Calculated properties

When the point defect Ru_Ga in GaN (atoms exchanged with reservoirs of the pure elements) is calculated with HSE06 hybrid DFT (remark: a lower state may be missing; a hybrid suits this metal reservoir poorly; not checked against measurements), the formation energy with the Fermi level at midgap is 3.56 eV, the q minimizing the formation energy E_f(q) at E_F = E_g/2 above the VBM is 1 e, the defect formation energy at the valence band maximum (q = +2) is 1.46 eV, the defect formation energy at the valence band maximum (q = +1) is 1.95 eV, the defect formation energy at the valence band maximum (q = 0) is 4.42 eV and the defect formation energy at the valence band maximum (q = -1) is 7.33 eV. We ran r2SCAN+rVV10 on wurtzite GaN with Gd on 16.7% of the cation sites ((0001) film at +2% biaxial strain, one quasi-random Ga40Gd8N48 cell, single domain) and found that its piezoelectric tensor component e33 at fixed internal coordinates is -0.79 C m⁻², its e33 − e33^(0), with e33^(0) the clamped-ion term is 2.37 C m⁻² and its C33 (clamped-ion) is 369 GPa. When Zr at the coincidence boundary between Cu (111) and Ru (0001) (substituting on the most compressed Cu site, one solute atom per 0.72 nm², matched at 13:12 surface cells, rotated by 16.1°, Ru strained by -2.7% and -2.7%) is calculated with r2SCAN meta-GGA (remark: not checked against measurements; an idealized interface, with no sites tried inside the Ru), the ΔE_seg (bulk Cu substitutional reference, negative = exothermic segregation) is -0.05 eV. When a pseudomorphic Ru film on the bare ZrN(100) surface is calculated with RPBE (remark: the same calculation in r2SCAN+rVV10 missed its lab check on wetting), the differential formation energy per atom of monolayer 1, unstrained bulk metal reference (wetting if negative) is 1.53 eV, the difference in surface energy between the 1 ML-covered and clean substrate, film atoms referenced to the bulk metal is 2.35 J/m^2 and the binding energy per atom of the first monolayer relative to free atoms (positive = bound) is 4.44 eV. We ran LAK on r2SCAN geometries on an O atom (bonded to 4 In; 3.26 Å from the defect) at an O vacancy (charge +2; the missing O was bonded to 2 In, 1 Ga and 1 Zn; nearest metals Zn at 1.9 Å, In at 2.3 Å, In at 2.5 Å, Ga at 2.5 Å and Ga at 3.6 Å) in amorphous multicomponent oxide with In, Ga and Zn cations in a mole ratio of 10:1:1 (remark: such values missed their lab check; a learned potential made the glass) and found that its nuclear quadrupole coupling constant C_Q of ¹⁷O is -3.05 MHz. We ran r2SCAN+rVV10 with HSE06 band edges + a hydrogenic model with r2SCAN's band mass on the point defect Cl_i in InAs (at the chemical-potential limit giving the lowest formation energy, Δμ(Cl) = -1.71 eV (elemental reference)) (remark: a lower state may be missing; not checked against measurements) and found that its defect formation energy at the valence band maximum (q = 0) is 2.27 eV. When the point defect Be_C in diamond (C) (spin magnetic moments of 2 and 1 μB in charge states 0 and -1, respectively) is calculated with DD-r2SCAN + one-dimensional multiphonon theory with HSE06 coupling (remark: the spin is unsure; the carrier changes its orbital on the way; from an extrapolated curve; other routes probably dominate; such values missed their lab check badly, and real capture can be far faster), the direct MPE hole capture cross section at room temperature (initial charge -1) is 4.6e-16 cm². When AlCl3 adsorbed on Al-terminated γ-TiAl(110) is calculated with rev-vdW-DF2, the change in zero-point energy upon adsorption is 0.01 eV, the net QTAIM charge on the adsorbate is -1.23 e, the ΔWF on adsorption, 1.37 nm² per adsorbate is 0.65 eV and the highest-frequency harmonic mode of the adsorbate is 443 cm^-1. We ran ωB97M-V//ωB97X-D3(BJ) on the gas-phase reaction HfI4 + Si(OH)2(OSiH3)2 → Hf(OSi(OH)(OSiH3)2)I3 + HI (second reactant: a molecular model of a geminal silanol; surface modeled: silica) (remark: not checked against measurements; the new group bends back onto the metal, which a surface may not allow) and found that its heat of reaction ΔH at 298 K is -38.2 kJ/mol, its molar Gibbs energy change on reaction at 100 °C and a pressure of 1 bar is -25.0 kJ/mol, its molar Gibbs energy change on reaction at 200 °C and a pressure of 1 bar is -21.1 kJ/mol, its molar Gibbs energy change on reaction at 300 °C and a pressure of 1 bar is -17.1 kJ/mol and its molar Gibbs energy change on reaction at 400 °C and a pressure of 1 bar is -13.2 kJ/mol. We ran r2SCAN on HSE06 geometries on Ni on Si's site in 4H-SiC (P63mc) (4H polytype, charge 0, spin 1, on the hexagonal site of Si, about Cs symmetry, nucleus: Ni with 4 C at 1.95 to 1.97 Å, part of the defect and with the most spin) (remark: transition-metal guests' couplings missed their lab check; much of the isotropic part may be the PAW potential's error; the orbital term is left out, and may be large) and found that its A_iso(⁶¹Ni) is 30.6 MHz. When the aqueous equilibrium [SnCl2(OH)2(H2O)2] ⇌ [SnCl2(OH)3(H2O)]⁻ + H⁺ is calculated with ωB97M-V/C-PCM//B3LYP-D4 with no outer waters and a literature proton hydration energy (remark: the same calculation in ωB97M-V/SMD missed its lab check), the ionisation constant pKa at 25 °C is -0.8. We ran r2SCAN+rVV10 on the HfCl4/β-Si3N4(10-10) adsorption system with site densities of 4.5 per nm² for NH2 and 4.5 per nm² for NH (intact molecule, surface coverage 0.76 nm^-2) and found that its net atoms-in-molecules (Bader) charge on the adsorbate is -0.21 e and its adsorption-induced vacuum level shift is 1.77 eV.